We ran HSE06 ΔSCF on an O atom (bonded to 1 Al at 1.95 Å and 3 Hf at 2.15 to 2.25 Å; 4.5 Å from the defect's centre; 1.2 Å into the amorphous HfO2 from the interface) at interstitial H (charge -1; 3.5 Å into the amorphous HfO2 from the interface) in a stack of amorphous HfO₂ on an amorphous Al₂O₃ substrate (remark: atoms' shifts narrowly missed their lab check; one small model of the interface; includes a wider rearrangement of the stack) and found that its ΔBE(O 1s) vs. the interior mean of defect-free amorphous HfO₂ is 0.39 eV.
When the ligand transfer F* + SiHCl(CH3)2 → H* + SiFCl(CH3)2, which hands H to a top In atom (originally bonded to 3 O and 3 F) on fluorinated bixbyite In₂O₃(111) with 3.4 F/nm² (in-plane supercell area: 1.78 nm2) is calculated with transition-state theory on HSE06-D3(BJ)//r2SCAN+rVV10 (remark: r2SCAN+rVV10 missed its lab check on barriers; the reagent may bind far more strongly at the surface's O), the log10 of the surface reaction rate constant in s⁻¹ at 150 °C, from the adsorbed state is 2.1, the log10 of the surface reaction rate constant in s⁻¹ at 250 °C, from the adsorbed state is 4.0 and the log10 of the surface reaction rate constant in s⁻¹ at 350 °C, from the adsorbed state is 5.4.
We ran PBEsol with a finer k-mesh on r2SCAN+rVV10 geometries on the short-circuited HfN(111)/Pca2_1-Hf₀.₅Zr₀.₅O₂(001)/HfN(111) heterostructure with each electrode terminated by its Hf plane (8 cation planes thick, ordered alloy, rock-salt HfN strained to fit the film, abrupt single-domain model, polarization counted from cubic fluorite, polarized from bottom to top, with one O moved from the film's outermost layer into the electrode at the bottom interface, one per 79 Å², neutral cell) (remark: the same calculation in r2SCAN+rVV10 missed its lab check; the electrode is strained by up to 5.3%; the film became distorted at an interface) and found that its energy with that O displaced into the electrode, relative to leaving it in place is 6.63 eV.
We ran r2SCAN-D4//ωB97X-D3(BJ) on gas-phase N₂H₄ activation by Ru(CH₂CHCH₂)₂ through oxidative addition to yield Ru(CH₂CHCH₂)₂(NH₂)₂ (remark: the same calculation in ωB97M-V missed its lab check on transition metals' reaction enthalpies) and found that its reaction enthalpy ΔH_r (298 K) is -211.6 kJ mol⁻¹.
We ran PBEsol on r2SCAN geometries on a single interstitial Ir atom in a-SiOCN:H with 11% H (q = 0, mean over supercells) (remark: not checked against measurements; the glass is a bond-switching model; a lower path may be missing) and found that its barrier for 10 Å migration out of its deepest site is 3.18 eV.
When an unsupported (111) film with a thickness of 1.04 nm, made of gold dialuminide in Fm-3m, #225 (9 atomic planes, Al termination top and bottom, bulk-truncated d_12(Al–Au) = 0.87 Å, 300 K, I ∥ [1-21]) is calculated with r2SCAN (remark: not checked against measurements), the ballistic conductance per unit width G/W is 9.38 G₀/nm, the ballistic conductance per unit area is 0.699 ×10¹⁵ S/m², the ballistic conductance per unit area normalised by its bulk value is 0.945 and the electrical conductivity normalized to the bulk value for the same constant relaxation time is 0.653.
When a Zn atom (with a share of the trapped electrons; neighbours O at 1.93 and 1.98 Å; nearest metal Zn at 2.47 Å; 1.63 Å from the defect) at an O vacancy with one H 4.2 Å away (charge -1; as H on metal; the missing O was bonded to 1 Ga and 3 Zn; the metals nearest to the vacant site are Zn at 1.4 Å, Zn at 1.4 Å, Zn at 1.6 Å, Zn at 3.4 Å and Zn at 3.4 Å) in amorphous In-Ga-Zn oxide (In:Ga:Zn = 1:3:6) is calculated with HSE06 on r2SCAN geometries (remark: such values missed their lab check; a learned potential made the glass; metals trap two of the electrons, and in HSE06 such forms are almost never as stable as charge +1), the ⁶⁷Zn NQCC (C_Q) is 46.0 MHz and the asymmetry parameter of the nuclear quadrupole interaction is 0.38.
When the P_C-Cl_C associate in 4H-carborundum in P6₃mc, #186 (4H polytype, charge 0, on the C site with 4 Si at 1.88 to 1.90 Å and the C site with 4 Si at 1.89 Å, atom: Si with 2 C at 1.81 Å, 1 P at 2.10 Å and 2 Si at 2.42 to 2.43 Å, 2.1 Å from the defect) is calculated with r2SCAN ΔSCF (remark: such values missed their lab check; the frozen core may make Si's shifts 10 to 20% too large), the Si 2p core-level shift relative to the same site in the perfect crystal is -1.24 eV, the Si 2p BE shift referenced to the mean over Si sites in the pristine host is -1.22 eV, the initial-state Si 2p binding-energy shift with respect to the corresponding site in the pristine crystal is -0.77 eV and the final-state contribution to the Si 2p core-level shift relative to the same site in the perfect crystal is -0.47 eV.
We ran rev-vdW-DF2 on an ordered monolayer of the alcohol C10H5F17O (R-OH → RO* + ½ H2, R = 1H,1H,2H,2H-perfluorodecyl) on uncoated TiN(100) substrate (2.8 molecules/nm², 1 per cell) (remark: this kind of calculation missed its lab check; such changes were mostly too negative) and found that its work function shift ΔΦ on coating is 0.79 eV.
We ran rev-vdW-DF2//r2SCAN+rVV10 on the reaction N-H* + WF6 → N-WF5* + HF (first ligand exchange) on α-cristobalite SiO₂(101) with a surface NH₂ density of 4.9 nm⁻² (computational cell spanning 1.63 nm^2) (remark: r2SCAN+rVV10 missed its lab check on barriers; the surface is metastable, as it has a lower form) and found that its E_act (adsorbed reactants → TS) is 0.65 eV, its ΔE_TS (vs. separated reactants) is -0.05 eV, its reverse activation energy from an intermediate is 0.43 eV and its overall ΔE‡ including the desorption step (greatest rise from any state to any that follows it) is 1.04 eV.
When a Hf atom (bonded to 6 O at 2.07 to 2.32 Å; 2.1 Å from the defect's centre; 1.1 Å into the orthorhombic Hf0.5Zr0.5O2 from the interface) at an O vacancy (charge 0; at the interface) in a stack of orthorhombic Hf0.5Zr0.5O2(100) on amorphous Al2O3 is calculated with PBEsol ΔSCF on HSE06 geometries (remark: atoms' shifts narrowly missed their lab check; one small model of the interface; the alloy is an ordered stand-in; the frozen core made Hf's shifts 21% too large in test molecules), the ΔE_B(Hf 4f) relative to the mean defect-free o-Hf₀.₅Zr₀.₅O₂ line is -0.53 eV, the initial-state (ground-state) contribution to the Hf 4f CLS vs. the mean line in pristine orthorhombic Hf₀.₅Zr₀.₅O₂ is -0.10 eV and the final-state contribution to the Hf 4f core-level shift relative to the average line inside defect-free orthorhombic Hf₀.₅Zr₀.₅O₂ is -0.43 eV.
We ran PBEsol on HSE06 geometries on the Ti_Zr-Si_Zr associate in monoclinic zirconium oxide (charge -1, spin 1/2, about C1 symmetry, nucleus: O with 1 Ti at 2.12 Å and 3 Zr at 2.14 to 2.26 Å, 2.12 Å from the atom with the most spin) and found that its ¹⁷O hyperfine coupling (A_xx + A_yy + A_zz)/3 is 3.44 MHz, its anisotropic ¹⁷O hyperfine coupling constant b (A∥ = a + 2b) is -2.43 MHz, its nuclear quadrupole coupling constant of ¹⁷O is -0.89 MHz and its Voronoi spin population of the atom is 0.019 electrons.